Calculated properties

Compound, Case, Functional, Remark, Distance between the attacked Si and the leaving O [Å], Distance of the molecule's bromine atom from the attacked silicon atom [Å], "Br–H distance (Br from the molecule, H the transferred atom) [Å]", Distance between the leaving O and the transferred H [Å]
porous organosilica glass (SiCOH) with Me/Si = 2/3 (simulation cell: Si27C18O45H54), "reaction Si-O + HBr → Si-Br + H-O of one molecule with one Si-O bond, TS structure, for one Si–O bond (1.64 Å, Si–O–Si angle 133°) chosen for a low-lying TS, with 3 O and 1 C around the attacked Si and 2 Si around the leaving O", r2SCAN+rVV10, the glass is a bond-switching model, 1.85, 2.74, 2.05, 1.01